DFT results

pyrochlore Y2Ge2O7 in Fd-3m
functional: HSE06 with spin-orbit coupling where it matters, over all directions
CBM effective mass: 0.35 mₑ

monoclinic SrAs$_{2}$ in P2$_{1}$/m, #11
functional: r2SCANh
formation energy per atom: -0.9 eV atom⁻¹

tetragonal In$_{2}$AlP$_{3}$ in I-4m2, #119, Mn at the In position ($\mathrm{Mn_{In}}$)
functional: the study of a defect (r2SCAN, against HSE06's band edges)
defect formation energy E$_{f}$ (E$_{F}$ at midgap, most favorable chemical potentials): 0.50 eV
formation energy of the defect on its preferred site (Fermi level at midgap, most favourable chemical potentials): 0.50 eV

calcite-type ScBO$_{3}$ in R-3c, #167
functional: HSE
net magnetic moment μ: 0.0 μ_B/atom